Within PBEsol (partly with r²SCAN force constants) + T-matrix and Boltzmann transport, Mn at an interstitial site in alpha-aluminum(III) oxide (charge state +3, 2 unpaired electrons, free-carrier scattering neglected, defect concentration 1 × 10²⁰ cm⁻³) (remark: the same calculation in r2SCAN missed its lab check on dopants that give free carriers; the defect's scattering is probably a little low; leaves out scattering by the defect's spin or reorientation) is found to have an avg. phonon-defect relaxation rate 1/τ_def (f = 2 THz) of 2.8 ns⁻¹, an avg. phonon-defect relaxation rate 1/τ_def (f = 3 THz) of 15 ns⁻¹, an avg. phonon-defect relaxation rate 1/τ_def (f = 4 THz) of 50 ns⁻¹, an avg. phonon-defect relaxation rate 1/τ_def (f = 6 THz) of 300 ns⁻¹, an avg. phonon-defect relaxation rate 1/τ_def (f = 8 THz) of 220 ns⁻¹ and an avg. phonon-defect relaxation rate 1/τ_def (f = 12 THz) of 250 ns⁻¹.
A Re dopant on a Ti site in tetragonal strontium titanium trioxide (total magnetic moment 1 μB for q = +2 and 2 μB for q = +1) was studied in DFT-r2SCAN (remark: depends on the cell's size; may include a distortion of the host itself; this method missed its lab check), where its (1+/2+) defect level above the top of the valence band equals 1.77 eV and its (1+/2+) defect level below the bottom of the conduction band equals 0.53 eV.
Co at an interstitial site in tetragonal ordered Ga0.5Al0.5Sb (space group P-4m2, No. 115) (atomically ordered alloy) was studied in DD-RSH-CAM (remark: a lower state may be missing; a charge may not be stable; a further charge may be stable; this method missed its lab check), where its max. stable charge state q equals 2 e.
Within r²SCAN+rVV10, a C atom (bonded to H, C and 2 Co) of intact adsorbed dicobalt hexacarbonyl tert-butylacetylene on F-terminated m-HfO2(-111) (18.3 F nm⁻²) (θ = 0.76 nm⁻²) (remark: the surface is metastable, as it has a lower form; a bond of the surface opens) is found to have a C–H bond length of 1.08 Å, an interatomic distance between bonded C atoms of 1.34 Å, a shortest C-Co bond distance of 1.94 Å, a longest C-Co bond distance of 1.96 Å and a height z (z = 0 at the top heavy atom of the adsorbate-free surface) of 4.2 Å.
Within r²SCAN with half a core hole, an O atom (of a hydroxyl; neighbours Ga at 1.88 Å (which has 4 O), In at 2.15 Å (6 O); H at 0.988 Å; 0.99 Å from the defect) at interstitial H (charge +1; as a hydroxyl; nearest metals Ga at 2.4 Å, In at 2.5 Å, Ga at 2.5 Å, Ga at 2.8 Å and Ga at 3.0 Å) in a-In–Ga–Zn–O with cation ratio In:Ga:Zn = 2:3:1 (remark: such values missed their lab check; a learned potential made the glass; includes a lasting rearrangement of the glass) is found to have an E_onset(with defect) − E_onset(without defect) for the same atom's O K-edge absorption of 1.88 eV and a shift in the center of gravity of the O K-edge absorption relative to the same atom without the defect of 1.23 eV.
Within ωB97X-D3(BJ), the gas-phase abstraction Ru(η4-C4H6)(η6-C6H5Et) + NH2 → Ru(cyclo[C(CHCH3)CHCHCHCHCH])(CH2CHCHCH2) + NH3 (PhEt: ethylbenzene) is found to have a ΔS_rxn at 298 K and 1 bar of 3.9 J/(mol K) and a change in zero-point energy on reaction of 3.0 kJ mol⁻¹.
Within PBE0-D3(BJ)/SMD//B3LYP-D4 with 12 explicit outer waters, the aqueous half-reaction [Ru(NH3)6(H2O)]⁴⁺ + e⁻ ⇌ [Ru(NH3)6]³⁺ + H2O (remark: the method's mean absolute error on like measurements is 0.19 V) is found to have a standard electrode potential vs SHE of 1.95 V.
a single interstitial B atom in a-W39Si23N38 (relaxation started from the biggest holes in the network, averaged over sites) was studied in RPBE on r²SCAN geometries (remark: not checked against measurements; a learned potential made the glass), where its heat of solution relative to bulk B equals -0.04 eV.
the reaction Ni(CH2CHCH2)* → Ni* + CH2CHCH2* on Si-terminated NiSi2(111) precovered with 15.6 Ni per nm² (1.15 nm² cell) was studied in RPBE//rev-vdW-DF2 (remark: the saddle has no imaginary mode on a rigid slab; DFT didn't follow the whole path; the clean surface's value is doubtful; it binds differently on the clean surface), where its transition-state energy relative to that on the clean surface, both referenced to the gas phase equals 1.40 eV.
The reaction Si-O + HCl → Si-Cl + H-O of one molecule with one Si-O bond in amorphous HfSiO4 network (local environment of one typical 1.65 Å bond: 4 O around the attacked Si, 1 Si and 2 Hf around the leaving O, whose remaining bonds make 125° and 137° with that bond) was studied in r²SCAN+rVV10 (remark: not checked against measurements; a learned potential made the glass; the search is unsure in glasses with a metal), where its energy of the pre-reaction complex relative to the gas-phase molecule and the bare glass equals 0.98 eV.
Within DFT-r2SCAN, an O atom (bonded to 2 Ga and 1 Zn; 3.72 Å from the defect) at interstitial H (charge +1; as a hydroxyl; nearest metals Ga at 2.4 Å, Zn at 2.6 Å, Ga at 2.7 Å, Zn at 2.9 Å and Ga at 3.1 Å) in amorphous oxide of Ga and Zn in the atomic ratio 1:1 (remark: such values missed their lab check; a learned potential made the glass) is found to have an oxygen-17 quadrupolar coupling C_Q of 5.01 MHz and a ηQ of 0.50.
Within r²SCAN+rVV10 on rescaled r²SCAN geometries, F at an interstitial site in orthorhombic iridium monosilicide (IrSi) (space group Pnma, No. 62) (F_Si plus the kicked-out Si atom, p_HF = p_H2 = 1 bar, competing compounds not considered) (remark: not checked against measurements) is found to have a log10 of the equilibrium concentration of dissolved F in atoms per host atom at 100 °C of -48.4, a log10 of the equilibrium concentration of dissolved F in atoms per host atom at 400 °C of -28.9 and a log10 of the equilibrium concentration of dissolved F in atoms per host atom at 800 °C of -19.8.
The etch step (*CH2)SiF(CH3)2 + HF(g) + H2O(g) → *CH3 + H2O(g) + SiF2(CH3)2(g) (HF breaking the last Si-C back bond, with H2O as the proton's relay) on hydroxylated α-cristobalite SiO2(101) (4.9 OH/nm², single silanols) (simulation box with 1.63 nm² in-plane area) was studied in transition-state theory on rev-vdW-DF2//r²SCAN+rVV10 (remark: r2SCAN+rVV10 missed its lab check on barriers), where its decadic logarithm of the barrier-crossing rate constant in s⁻¹ from the adsorbed state at 25 °C equals -18.9, its decadic logarithm of the barrier-crossing rate constant in s⁻¹ from the adsorbed state at 250 °C equals -5.6 and its decadic logarithm of the barrier-crossing rate constant in s⁻¹ from the adsorbed state at 600 °C equals 1.5.
The complex formed by an Al dopant on a Si site and an Al dopant on a Si site in 4H-carborundum (most stable geometry for each charge state) was studied in DD-r²SCAN (remark: the spin is unsure; not checked against measurements), where its relaxation volume ΔV_rel of the 0 charge state equals 7.2 Å³, its dE_f/dε for biaxial strain in the (001) plane, tension positive, q = 0 equals -117 meV/%, its lowest slope of formation energy vs. tensile strain among defect orientations, uniaxial stress along [100], charge 0 equals -55 meV/% and its rate of change of the formation energy with uniaxial-stress tensile strain along [100], q = 0, highest value over orientations equals -29 meV/%.
Within r²SCAN+rVV10, an N atom (bonded to C and Mo, and to Ru of the surface) of intact adsorbed Mo(NtBu)2(NMe2)2 on Ru(0001) (clean surface) (θ = 0.63 nm⁻²) (remark: partly dissociated, with a bond stretched by over 18%) is found to have a N–C bond length of 1.47 Å, a N–Mo bond length of 1.91 Å, a distance from adsorbate N to the bonded surface Ru atom of 2.02 Å and a height z (z = 0 at the top heavy atom of the adsorbate-free surface) of 2.1 Å.
Within RPBE//rev-vdW-DF2, the reaction Ti(CH3NCH2)(N(CH3)2)* → Ti(N(CH3)2)* + CH3NCH2* on Si/Ti-terminated Ti5Si3(0001) (remark: this method puts whole depositions too far uphill; the program warned about an electronic state) is found to have a ΔE_rxn (species adsorbed separately) of 0.64 eV.
A Ru dopant on a Mg site in normal spinel magnesium aluminium oxide was studied in r²SCAN with HSE06 band edges (remark: less sure for a partly filled d or f shell; the host's gap may be too narrow), where its (1+/2+) defect level above the top of the valence band equals 2.43 eV, its (1+/2+) defect level below the bottom of the conduction band equals 4.75 eV, its (0/1+) defect level above the top of the valence band equals 3.62 eV, its (0/1+) defect level below the bottom of the conduction band equals 3.57 eV, its (1-/0) defect level above the top of the valence band equals 5.51 eV and its (1-/0) defect level below the bottom of the conduction band equals 1.67 eV.
Within TASK on r²SCAN geometries, ZnSe (F-43m) with Al replacing 3.12% of the Zn atoms (6.9×10²⁰ cm⁻³) (periodically doped with neutral impurities, r2SCAN cell parameters from before doping, excluding SOC) (remark: the same calculation in HSE06 missed its lab check) is found to have a calculated shift in bandgap energy from the undoped to the doped crystal (host-like band edges) of -0.014 eV.
An In atom (with a share of the trapped electrons; neighbours O at 2.08, 2.15, 2.16 and 2.20 Å; nearest metal In at 2.96 Å; 2.75 Å from the defect) at an O vacancy (charge 0; the missing O was bonded to 3 In; nearest metals In at 2.1 Å, In at 2.2 Å, In at 2.8 Å, In at 3.6 Å and In at 3.6 Å) in a-In–Ga–Zn–O with cation ratio In:Ga:Zn = 10:1:1 was studied in DFT-r2SCAN (remark: such values missed their lab check, which had only other elements; a learned potential made the glass; it may ionize in a larger cell; includes a lasting rearrangement of the glass), where its C_Q (e²qQ/h) of ¹¹⁵In equals 281 MHz and its ηQ equals 0.33.
Hf(cyclo[CCHCHCHCH])(N(CH3)2)3 adsorbed on Si-terminated HfSi(210) (axes b < c < a) was studied in rev-vdW-DF2 (remark: this method missed its lab check; an adsorbate's ring lies on the surface, and has nearly left its metal), where its energy of formation from Hf(s), CH4(g), NH3(g) and H2(g) equals 6.47 eV.
the aqueous oxidation of the Si-C bond in Si(OH)2F-CH2SiH3, a cluster model of SiC or SiCO, by H2O2 (1 M etchant, +3 explicit H2O, multi-step oxidation) was studied in ωB97M-V/C-PCM//B3LYP-D4 (remark: this method missed its lab check), where its ΔG of the reactant complex vs. separated reactants (25 °C) equals 21.5 kJ mol⁻¹, its Gibbs free energy of the intermediate (adduct) relative to the separated reactants at 25 °C equals 70.9 kJ mol⁻¹ and its G(product complex) − G(separated reactants) at 25 °C equals -295.5 kJ mol⁻¹.
Within rev-vdW-DF2, Ta(CH3)Cl2* dissociation into TaCl2* + CH3* on the nitrogen-terminated (10-11) surface of ε-TaN (remark: this method missed its lab check) is found to have a reaction barrier measured from the adsorbed reactant of 0.72 eV.
The complex formed by an O dopant on an As site and a vacant As site in ZB gallium monoarsenide (N↑ − N↓ equivalent to 1 μB at q = +1 and 0 μB at q = 0, higher-lying local minimum at q = +1) was studied in DD-r²SCAN (remark: one charge is never the lowest (negative U); one vibration describes it poorly; from an extrapolated curve; such values missed their lab check), where its Huang–Rhys factor in charge state +1, starting from the geometry of charge state 0 equals 51.
Within ωB97M-V/SMD//B3LYP-D4, the first transition state in the aqueous oxidation of the Si-H bond of Si(SiH3)F2-H (a cluster model of silicon) by peracetic acid with HF (3 further explicit waters, etchant at 1 mol/L, its parts already together, multistep oxidation; at this point: Si-O forms and 3 H transfers) is found to have a Wiberg bond order (WBO) of the silicon–hydrogen bond to the leaving group of 0.86, an intrinsic atomic orbital (IAO) charge on the Si center of 1.30 e, a leaving-hydrogen IAO charge of -0.19 e and a Si-O WBO (bond being formed) of 0.32.